Task: estimate the r2SCAN result for K2Li4Au3 (I4/mmm).
Answer: net magnetization 0.00 μB per atom

Q: What does r2SCAN give for the (101̄) surface plane of Cl₃₂Cs₁₅I₁₆NaPd₈ (Cm, No. 8)?
A: The surface energy is 0.11 J m⁻².

Task: estimate the r2SCAN result for MgCrN2 (C2/c).
Answer: maximum local magnetic moment 1.85 μ_B, net magnetization 0.63 T and unsigned degree of spin polarisation at E_F 100 %

Task: estimate the HSE06+D3 result for lithium borocarbide (P6₃/mmc, No. 194).
Answer: net magnetization 0.00 μB per atom

Task: estimate the r²SCAN+rVV10 result for Hg₈MnP₁₄S (Cm, No. 8).
Answer: G-modulus 16 GPa and modulus of elasticity 41 GPa

Task: estimate the r²SCAN+U result for CsLiNi₁₂O₁₈Sb₂ (P1̄, No. 2).
Answer: average volume per atom 11.6 Å³ per atom

Task: estimate the r2SCAN result for Na5CuHf3Te3O18 (P-1).
Answer: net magnetization 0.00 μB per atom

Task: estimate the the study of a defect (r²SCAN, against HSE06's band edges) result for interstitial H in Mg15TeSe2S12 (Imm2).
Answer: defect formation enthalpy at mid-gap E_F under the growth conditions most favourable to the defect 2.22 eV

Q: What does r²SCAN+rVV10 give for BaSeSrTe (R3m, No. 160)?
A: The average volume per atom is 36.5 Å³ per atom.

Q: What does r2SCAN give for the (100) surface plane of NNb₃ (Pnma, No. 62)?
A: The E_vac − E_F is 3.61 eV.

Task: estimate the r2SCAN result for GaInN₄SnZn (I4̄, No. 82).
Answer: ρ 6.58 g/cc, energy above the lowest-energy combination of other phases 21 meV per atom and crystal binding energy relative to isolated atoms 3.85 eV atom⁻¹

Q: What does r²SCAN+rVV10 give for Cu₂Se₂SiTe (Cc, No. 9)?
A: The incompressibility is 71 GPa.

Q: What does the study of doping limits (r²SCAN+rVV10, against HSE06's band edges) give for Br₆Cs₂InTl (P2₁/c, No. 14)?
A: The n-type Fermi-level limit below E_C is 0.81 eV.

Q: What does r2SCAN give for the (010) surface plane of As₂Se₇Sr₁₀ (P2₁/c, No. 14) (remark: may be polar)?
A: The surface energy is 0.73 J m⁻².

Q: What does r²SCAN+rVV10 give for GaTi2VO8 (P2/c)?
A: The ρ is 4.79 g/cc, the energy above the lowest-energy combination of other phases is 14 meV per atom and the crystal binding energy relative to isolated atoms is 6.25 eV atom⁻¹.

Task: estimate the r2SCAN result for Ba₂CeN₆Ti₂Y (P2₁, No. 4).
Answer: heat of formation -1.60 eV atom⁻¹

Q: What does r2SCAN give for CaCu₆Mg₆ (Immm, No. 71)?
A: The average volume per atom is 16.7 Å³ per atom.

Q: What does r2SCAN give for a neutral vacancy on the S sublattice (V_S) in BaCuLaS₃ (Pnma, No. 62)?
A: The total magnetic moment difference (cell with one vacancy minus perfect cell) is 0.00 μ_B.

Task: estimate the r2SCAN result for the (101̄2) surface plane of Al₆IrLi₃Ru₂ (P3̄m1, No. 164).
Answer: E_vac − E_F 3.88 eV

Task: estimate the r2SCAN result for Ba₂N₂O₂W (C2/m, No. 12).
Answer: ρ 6.54 g/cc, energy above the lowest-energy combination of other phases 23 meV per atom and crystal binding energy relative to isolated atoms 5.88 eV atom⁻¹

Q: What does r2SCAN give for Ni5IrTe4 (Pm)?
A: The heat of formation is -0.10 eV atom⁻¹.

Task: estimate the r²SCAN+rVV10 result for the (0001) surface plane of Ga₃NTi₂ (P3̄m1, No. 164).
Answer: E_vac − E_F 4.58 eV

Q: What does r²SCAN+rVV10 give for As₆Re₄S₃ (R3m, No. 160)?
A: The ρ is 8.86 g/cc, the energy above the lowest-energy combination of other phases is -27 meV per atom and the crystal binding energy relative to isolated atoms is 4.87 eV atom⁻¹.

Q: What does r2SCAN give for Ba₅O₆Sr (C2/m, No. 12)?
A: The net magnetization is 0.00 μB per atom.